Computed values

Calculations on ordered Ge0.5Si0.5O2 (Cmmm) (+1.5% [100] uniaxial strain, lateral dimensions fixed) with DFT (PBEsol) yield a frequency of the lowest Γ-point optical mode (negative values denote imaginary frequencies) of 188.4 cm-1 and a one-third of the trace of the high-frequency dielectric tensor of 3.919.

Calculations on NaBa3N (P63/mmc) (under +4.5% shear between [0001] and [1-100]) with DFT-LDA yield a D(E) averaged from about 0.2 eV below to about 0.2 eV above EF of 0.810 states/eV per atom.

With LDA (VWN), we obtain for HfRu2NiSi4 (Pm) (under uniaxial strain of +1% in the [001] direction) a D(E) averaged from about 0.2 eV below to about 0.2 eV above EF of 0.342 states/eV per atom.

With DFT (PBEsol), we obtain for a sheet of Bi2S3 a frequency of the lowest Γ-point optical mode (negative values denote imaginary frequencies) of 42.40 cm-1.